Calculated properties

compound  symmetry  case  functional  remark  result
HF2⁻ attack on a Si(OSiH3)F2-OSiH3 cluster representing SiO2 with Si–O bond rupture in aqueous medium  -  etchant at 1 mol/L, no additional explicit waters, associative path other than the lowest found  DLPNO-CCSD(T)/CBS//B3LYP-D4 plus ωB97M-V/SMD solvation  this method missed its lab check; rough, as a constrained structure stands in for a saddle; with so few waters the barrier may be far off  maximum Gibbs energy rise from the reactants or any minimum to a later transition state at 25 °C 68.3 kJ mol⁻¹
Pca21 Hf0.5Zr0.5O2 with Se replacing 1.56% of the anions  -  fully relaxed at zero stress, one Hf16Zr16O63Se special quasirandom structure, uniform switching path that exchanges the polar and spacer layers  r²SCAN  the same calculation in r2SCAN+rVV10 missed its lab check; another path to the same state is lower; real films switch at far lower fields  intrinsic coercive field from max. dE/dP along the path, forward switching 14.3 MV/cm; intrinsic switching field from the maximum slope of the energy path, backward 9.5 MV/cm
ferroelectric orthorhombic HfO2  -  N on the O site neighboring Ti on the Hf site (NO–TiHf), charge 0, spin 1/2, on the O site with 3 Hf at a mean 2.10 Å, about C1 symmetry, nucleus: O with 3 Hf at 2.04 to 2.15 Å, 2.86 Å from the atom with the most spin  HSE  this charge is never the stable one; the electron may be partly the host's own  ¹⁷O HFC principal value Aii (lowest in magnitude) -3.76 MHz; intermediate-magnitude principal value of the ¹⁷O hyperfine tensor -3.83 MHz; ¹⁷O A-tensor eigenvalue of largest magnitude -13.1 MHz; core-polarisation term of the isotropic ¹⁷O HFCC 2.31 MHz
amorphous In-Ga-Zn-O (In:Ga:Zn = 1:3:6)  -  Ga atom (bonded to 4 O; 3.86 Å from the defect) at an O vacancy holding one H (charge +1; as H on metal; the missing O was bonded to 4 Zn; nearest metals Zn at 2.0 Å, Zn at 2.0 Å, Zn at 2.9 Å, Zn at 2.9 Å and Zn at 3.3 Å)  r²SCAN  not checked against measurements; a learned potential made the glass; without the cell's charged background, about 0.2 eV higher per unit of positive charge; with the core hole its sign may differ  Ga 1s BE shift (initial state only) vs. mean Ga BE of the defect-free film -0.08 eV; defect-induced initial-state shift in the Ga 1s binding energy of the same atom 0.05 eV
a 3-atom Co cluster on α-cristobalite SiO2(101) with 4.9 NH2 per nm²  -  lowest form found, unreacted with the surface  GGA-PBEsol  the same calculation in r2SCAN+rVV10 missed its lab check; the surface is metastable, as it has a lower form  energy released per atom when isolated adatoms aggregate into the cluster (positive if exothermic) 0.54 eV; energy per atom above the bulk-metal reference 2.97 eV; per-atom atomization energy of the supported cluster, to free atoms and the bare surface 2.85 eV
inward migration of S at the NbSi2(10-12) surface with Si termination  -  sulfur at 1.0 atoms per nm², moving from its lowest energy minimum at depths up to 2.15 Å to its lowest at depths of 2.15 to 4.3 Å  RPBE on rescaled rev-vdW-DF2 geometries  not checked against measurements; a host atom moved far off its site; metastable, as a structure with a displaced host atom lies over 1 eV lower; the saddle leads to a state with a displaced host atom; not the effective barrier, as the route passes a lower minimum that would trap the atom  saddle-point energy relative to the initial site, ZPE not included 0.99 eV
tetragonal HfSiO4  I41/amd, #141  La on the Hf site neighboring H at an interstitial site (La_Hf–H_i), charge +2, spin 1, about C1 symmetry, nucleus: La with 8 O at 2.33 to 2.47 Å and 1 H at 2.65 Å, part of the defect, 4.78 Å from the atom with the most spin  HSE  the defect's images may have set the spin's place  net spin within the atom's Voronoi cell 0.007 electrons; s-orbital spin population in the atom's PAW sphere 0.001 electrons; PAW-sphere p spin population of the atom 0.005 electrons; d contribution to the site's PAW-sphere spin magnetisation 0.001 electrons; f component of the site's PAW-sphere spin magnetisation 0.001 electrons
cubic Y2O3  Ia-3, #206  Ca on the Y site neighboring N on the O site (CaY–NO), charge +2, spin 1, on the Y site with 6 O at a mean 2.28 Å, about C1 symmetry, nucleus: Y with 6 O at 2.13 to 2.62 Å, 3.37 Å from the atom with the most spin  HSE  the isotropic part lacks core polarization  ⁸⁹Y HFC principal value (smallest in magnitude) -2.04 MHz; ⁸⁹Y hyperfine A-tensor eigenvalue of second-largest magnitude -2.05 MHz; ⁸⁹Y principal hyperfine coupling constant (largest in magnitude) -3.73 MHz
SiBrI3 on Si-terminated Mo5Si3(110)  -  -  detailed balance with unit sticking on r2SCAN+rVV10//rev-vdW-DF2  the same calculation in rev-vdW-DF2 missed its lab check on binding energies  log₁₀ of the desorption rate coefficient in s⁻¹ at 200 °C -8.4; log₁₀ of the desorption rate coefficient in s⁻¹ at 300 °C -3.9; log₁₀ of the desorption rate coefficient in s⁻¹ at 400 °C -0.8
N on O's site near the interface of SiO2 on the polar faces of Al0.25Ga0.75N  -  1.3 Å into the amorphous SiO2 from interface 1, the metal face, (0001), of Al0.25Ga0.75N against SiO2, at a site bonded to 1 Ga + 2 Si  HSE  one site in one model  total spin magnetisation in charge state -1 0.00 Bohr magnetons; closest-neighbor bond length of the N atom, to Si, charge state -1 1.724 angstrom; IAO atomic charge of N for the defect in charge state -1 -1.07 e
indium gallium arsenide InGaAs2  -  Ga PKA, CuAu-type ordered zincblende, As_4 first-neighbour shell, 144 atoms, T = 0 K, direction [0.33 -1 -0.5] at 25° to the closest bond, passing 1.0 Å from the As atom 2.3 Å ahead  r2SCAN molecular dynamics  -  maximum displacement of the primary knock-on atom after a recoil of 17.2 eV 3.26 angstrom; maximum displacement of the primary knock-on atom after a recoil of 20.6 eV 3.54 angstrom; maximum displacement of the primary knock-on atom after a recoil of 22.6 eV 3.71 angstrom; maximum displacement of the primary knock-on atom after a recoil of 24.8 eV 4.95 angstrom
quartz-type GeO2  -  P on the Ge site neighboring the Ge vacancy (PGe–VGe), charge -1, C1 symmetry, local vibrational mode: the 4th highest of 6 found about its light atoms, in a phonon gap  r²SCAN  further local modes may be missing; may lie within the host's longitudinal optical band  fractional contribution of the defect's oxygen atom to the kinetic energy of the mode 0.63; fractional contribution to the kinetic energy of the mode from one oxygen atom located 1.47 Å from the defect oxygen 0.15; mode KE fraction on one Ge (1.81 Å from defect O) 0.13; angle between the c axis and the displacement of the defect O atom 56 deg
zincite (ZnO)  -  S on the O site (SO), charge +1, spin 1/2, about C1 symmetry, nucleus: Zn with 3 O at 1.93 to 1.94 Å and 1 S at 2.28 Å, 2.28 Å from the atom with the most spin, the lower in isotropic coupling's size of 2 such  PBEsol on HSE06 geometries  this charge is never the stable one; not fully relaxed; probably depends on the cell's size; sensitive to the k-mesh  ⁶⁷Zn electric quadrupole coupling e²qQ/h 18.0 MHz; net spin within the atom's Voronoi cell 0.015 electrons
amorphous InGaZnO4 (cooled at 3 K/ps)  -  O atom (neighbours Ga at 1.89 Å (which has 5 O), Zn at 1.95 Å (4 O), In at 2.16 Å (6 O)), defect-free, quenched sample 8, 1 eV broadening, energy scale calibrated to ZnO's measured peak  r2SCAN with half a core hole  such values missed their lab check; a learned potential made the glass  oxygen K-edge photoabsorption onset (defined by σ reaching 0.25 Mb) 531.91 eV; center of gravity of the O K-edge absorption from 528 to 548 eV 539.01 eV; photon energy of the 1st of 3 absorption maxima at the oxygen K edge 533.9 eV; O K-edge absorption peak energy (2nd of 3 peaks) 537.4 eV; photon energy at the 3rd of 3 O K-edge absorption maxima 546.4 eV
otherwise H-terminated Ge(001)-(2×1)  -  reaction Ge2H6(g) → GeH3* + GeH3* (dissociative adsorption; GeH3 goes to the Ge atom and GeH3 to the Ga atom) at the two atoms of one dimer (bare Ge and bare Ga), 2.56 nm² slab cell  RPBE//r2SCAN+rVV10  not checked against measurements  E_ads of the unreacted molecule (negative = bound) 0.23 eV; energy of the product relative to the separated reactants -0.70 eV
B3-type Al0.67Sc0.33N with cation-site occupancies of 8.33% Ca and 8.33% Ti  -  zero stress, one Al24Sc16Ti4Ca4N48 special quasirandom structure (SQS)  HSE06 on r2SCAN+rVV10 geometries  not checked against measurements  relative energy with respect to the wurtzite phase 125.5 meV per formula unit
monoclinic ZrO2  P21/c, #14  Tc on the Zr site (TcZr), total magnetic moment 1 μB for q = -4 and 0 μB for q = -5  HSE  one charge is never the lowest (negative U); such energies were too low in their lab check  Franck-Condon photoionization energy for electron release from charge -5 1.28 eV
clean In2O3(111) (bixbyite, space group Ia-3)  -  surface In atom (bonded to 4 O, and to Cl of the adsorbate; 0.9 Å below the adsorbate-free surface's top heavy atom) beside reacted TaCl5 (split into Cl4Ta (on In and O) and Cl (on In)), θ = 0.56 nm⁻²  PBEsol ΔSCF on r2SCAN+rVV10 geometries  its lab check passed, but had no case like this; its calibration, in a metal, may not carry over; other products may be lower  BE(In 3d5/2) relative to E_vac of the surface prior to adsorption (single-line experimental calibration) 449.73 eV
hafnium zirconium oxide HfZrO4  Pc, #7  Ga on the Hf site neighboring W on the Hf site (GaHf–WHf), polar orthorhombic phase, Hf and Zr in alternate (001) planes, charge 0, spin 1/2, about C1 symmetry, nucleus: Zr with 7 O at 2.06 to 2.27 Å, 3.39 Å from the atom with the most spin  PBEsol on HSE06 geometries  hardly checked against measurements for such a metal; the isotropic part lacks core polarization  ⁹¹Zr dipolar hyperfine term T (A∥ = a_iso + 2T) -0.82 MHz
amorphous In-Ga-Zn-O (In:Ga:Zn = 2:1:3)  -  Zn atom (bonded to 4 O; to 5 O without the defect; 3.30 Å from the defect) at an O vacancy (charge 0; the missing O was bonded to 1 In and 2 Zn; nearest metals Zn at 1.2 Å, In at 1.8 Å, Zn at 2.5 Å, Zn at 3.3 Å and Zn at 3.3 Å)  LAK on r2SCAN geometries  such values missed their lab check; a learned potential made the glass  C_Q (e²qQ/h) of ⁶⁷Zn 15.0 MHz
diamond cubic Si  Fd-3m, #227  substitutional Ga impurity neighboring Ni at an interstitial site (Ga_Si–Ni_i), total magnetic moment 1 μB for q = 0 and 0 μB for q = -1  r²SCAN  from an extrapolated curve; such barriers missed their lab check, and real ones can be far lower  classical hole-capture energy barrier from the crossing of the configuration-coordinate curves, initial charge -1 0.33 eV
gaseous AsCl2(NEt2)  -  name: dichloro(diethylamino)arsine  binary-encounter-Bethe (BEB) theory on G0W0 levels//ωB97X-D3(BJ)  not checked against measurements  peak position of the electron-impact ionization cross section 70 eV
rock salt Zn0.67Mg0.33O with Al on 8.33% of the cation sites and compensating vacancies on 4.17% of the cation sites  -  stress-free, one quasi-random Zn26Mg16Al4O48 cell  r2SCAN+rVV10  -  mean Bader charge on Zn atoms 1.33 e; mean Bader charge on Mg atoms 1.75 e; mean Bader charge on Al atoms 2.58 e; mean Bader charge on O atoms -1.52 e
single adatom of Co on Cu(111) with one quarter of its top-layer sites taken by Mg  -  -  r2SCAN+rVV10  not checked against measurements; a lower route may have been missed; the added element's arrangement is assumed  Ea for exchange with a surface atom 0.943 eV
second transition state in the aqueous cleavage of the Ge-O bond of Ge(OH)F2-OSiH3 (a cluster model of SiGe's oxide) by HF2⁻  -  3 further explicit waters, etchant at 1 mol/L, associative path; at this point: Ge-F forms and H transfer  ωB97M-V/SMD//B3LYP-D4  -  Ge–O(leaving group) Wiberg bond index 0.64; IAO partial charge of the central Ge 1.83 e; IAO charge on the leaving O -0.97 e; Ge-F Wiberg bond order (forming bond) 0.11
polar orthorhombic HfO2 (space group Pca2_1) with 3.12% of the cations replaced by Y and 3.12% by V  -  fully relaxed at zero stress, one Hf30YVO64 special quasirandom structure, uniform switching path that exchanges the polar and spacer layers  r²SCAN  not checked against measurements; another path to the same state is lower  switching barrier Eb 46.7 meV per formula unit
GaN(10-10), with one OH on each top Ga and one H on each top N  -  etch step *Ga + *NH + HF(g) + HF(g) → *Ga-F + *NH-H + HF(g) (HF splitting its H-F bond over Ga and NH, with a second HF as the proton's relay), 0.99 nm² cell  r2SCAN+rVV10  -  pre-reaction highest occupied energy level of the slab with respect to vacuum -6.52 eV; energy of the lowest unoccupied state of the initial slab, referenced to vacuum -3.64 eV; highest occupied energy level of the slab relative to vacuum after the reaction step and removal of any gaseous product -6.77 eV; position of the slab's lowest empty electronic level after the step and loss of any gaseous product (vacuum level set to zero) -3.88 eV
Hf(HBr)NBr2* formation from Hf(NH)Br3* on Hf/N-terminated HfN(100)  -  -  RPBE//rev-vdW-DF2  this method puts whole depositions too far uphill  ΔrE for separately adsorbed species 3.05 eV
Si2H6 adsorbed on Si-terminated CoSi2(111) precovered with 2.7 (Cp) per nm²  -  1.49 nm² cell  r2SCAN+rVV10//rev-vdW-DF2  the same calculation in rev-vdW-DF2 missed its lab check on clean surfaces; the search may have missed a lower arrangement of the layer; the clean surface's cell may differ in width  weakening of adsorption relative to the clean surface (positive if weaker) -0.03 eV
adsorbate-free MgO(100)  -  ordered monolayer of the carboxylic acid C5H10O2 (R-COOH → RCOO* + H*, R = butyl, H* on a surface anion), molecular coverage 3.25 nm⁻², 2 per periodic cell  BEEF-vdW on rev-vdW-DF2 geometries  this kind of calculation missed its lab check; such changes were mostly too negative  work function shift ΔΦ on coating (vacuum-level step, excluding band bending) 0.56 eV
theta-Al2O3  C2/m, #12  F on the O site neighboring H at an interstitial site (F_O–H_i), charge +1, spin 1/2, on the O site with 3 Al at a mean 1.83 Å, about C1 symmetry, nucleus: Al with 3 O at 1.73 to 1.77 Å, 1 F at 1.86 Å and 1 H at 1.98 Å, 1.98 Å from the atom with the most spin  r2SCAN on HSE06 geometries  this charge is never the stable one; the isotropic part lacks core polarization  ²⁷Al isotropic hyperfine coupling constant 53.4 MHz; ²⁷Al anisotropic hyperfine constant b (A∥ = a + 2b) 10.4 MHz
monoclinic gallium oxide Ga2O3  C2/m, #12  β-Ga2O3 structure, b < c < a, β = 104°, uniaxial compression along [001], all other stress components relaxed  r²SCAN  -  frequency of the softest non-translational phonon mode in a small supercell under 10% compressive strain (negative values denote imaginary modes) 2.11 THz